* H2* → 2 H* on H-precovered Ir(211) (9.1 H/nm²), 1.09 nm² cell: RPBE//rev-vdW-DF2 (remark: not checked against measurements) reaction energy with each species adsorbed separately -0.59 eV
* conversion of adsorbed AlH2 and adsorbed NiCl2 into adsorbed AlH2Cl and adsorbed NiCl on Al-terminated NiAl(100): rev-vdW-DF2 (remark: this method puts whole depositions too far uphill) reaction energy with each species adsorbed separately 0.04 eV
* the reaction Cu(dmap)* → Cu(CH3N(CH3)CH2C(CH3)O)* + H* on Al/Cu-terminated η2-CuAl(001) (axes b < c < a), dmap: 1-dimethylamino-2-propoxide: r²SCAN+rVV10//rev-vdW-DF2 (remark: this method puts whole depositions too far uphill) reaction energy with each species adsorbed separately 0.60 eV
* fluorinated β-Ga2O3(010) with surface densities of 2.9 nm⁻² terminal F and 8.7 nm⁻² bridging F, etch step *GaF3 + HCl(g) → *GaF3-Cl + H (on 1 O), where Cl is shared with Ga (HCl splitting its H-Cl bond), 1.37 nm² cell: RPBE//r²SCAN+rVV10 (remark: not checked against measurements; other bonds change too; the product isn't quite the equation's; the surface is metastable, as it has a lower form) energy of the product state with respect to the non-interacting reactants -0.25 eV
* reaction Al(N(CH3)2)Cl* → AlCl* + N(CH3)2* on Al/Cu-terminated θ-CuAl2(101): optB88-vdW//rev-vdW-DF2 (remark: this method puts whole depositions too far uphill) reaction energy with each species adsorbed separately 0.29 eV
* hydroxylated α-Al2O3(0001), with 15.3 bridging OH per nm², reaction O-H* + TiCp(NMe2)3 → O-Ti(C5H5)(NMe2)2* + HNMe2 (first ligand exchange), 1.37 nm² cell: RPBE//r²SCAN+rVV10 (remark: not checked against measurements; other bonds change too) E_rxn (non-interacting reactants to non-interacting products) 1.18 eV
* β-Si3N4(0001) with surface densities of 6.0 NH2/nm² and 6.0 NH/nm², etch step (*N)2SiF2 + HF(g) + H2O(g) → (*N)SiF3 + *NH + H2O(g) (HF breaking the Si-N back bond, with H2O as the proton's relay; once the site has reacted with 1 HF; the site also has a dative bond to *NH2), 1.50 nm² cell: ωB97M-V//r²SCAN+rVV10 (remark: not checked against measurements) energy of the separated products relative to the separated reactants -0.71 eV, ΔE from separated reactants to adsorbed products, prior to desorption -1.15 eV
* reaction Mo(N(CH3)2)3(NH)* → Mo(N(CH3)2)2(NH)* + N(CH3)2* on Mo/N-terminated β-Mo2N(001): RPBE//rev-vdW-DF2 (remark: this method puts whole depositions too far uphill) reaction energy with each species adsorbed separately 0.30 eV
* surface step ZrCl_ads → Zr_ads + Cl_ads on D0_23-ZrAl3(110) (Al-terminated): optB88-vdW//rev-vdW-DF2 (remark: this method puts whole depositions too far uphill) reaction energy with each species adsorbed separately 0.79 eV
* InF3(01-12), ligand transfer F* + AlCl(CH3)2 → Cl* + AlF(CH3)2, which hands Cl to a top In atom (originally bonded to 6 F; already with 1 Cl in place of as many F), 1.17 nm² cell: r²SCAN+rVV10 (remark: not checked against measurements; other bonds change too) energy of the separated products relative to the separated reactants -0.20 eV, ΔE from separated reactants to adsorbed products, prior to desorption -2.51 eV, energy change on desorption of the gaseous product 2.31 eV
* α-AlF3(01-12) + 1 AlF3, ligand transfer F* + GeCl4 → Cl* + GeFCl3, which hands Cl to the added Al atom (originally bonded to 5 F), 1.92 nm² cell: r²SCAN+rVV10 (remark: not checked against measurements; the product has a lower form) energy of the separated products relative to the separated reactants 0.81 eV, energy change on desorption of the gaseous product 0.55 eV
* chlorine-passivated Si(100)-2×1 surface with one chlorine atom on each dimer atom, etch step (*Si)2(*SiCl)CCl → the surface without it + CCl2(g) (CCl2 leaving, with its neighbour's Cl; C in place of the reacting Si atom), 1.18 nm² cell: r²SCAN+rVV10 (remark: this method missed its lab check on desorption; for the first to leave a perfect terrace; other bonds change too) energy of reaction to form the isolated products 7.42 eV
* dissociation of adsorbed SiHI3 into adsorbed SiI3 and H on the Co/Si-terminated CoSi2(110) surface: optB88-vdW//rev-vdW-DF2 (remark: not checked against measurements) reaction energy with each species adsorbed separately -0.95 eV
* decomposition of adsorbed CC(O)CHC(O)O to adsorbed OC(O)CHCO and adsorbed atomic carbon on the Rh(100) surface: optB88-vdW//rev-vdW-DF2 (remark: not checked against measurements) reaction energy with each species adsorbed separately -0.91 eV
* the reaction NH3* → NH2* + H* on Sc/Si-terminated ScSi(010) (axes c < a < b): r²SCAN+rVV10//rev-vdW-DF2 (remark: not checked against measurements) reaction energy with each species adsorbed separately -0.79 eV
* surface reaction Mo(OH)Cl4* + H* → MoCl4* + H2O* on the Si-terminated Mo5Si3(110) surface: r²SCAN+rVV10//rev-vdW-DF2 (remark: this method puts whole depositions too far uphill; a bond is so stretched that an adsorbate may be little more than its pieces) reaction energy with each species adsorbed separately 0.73 eV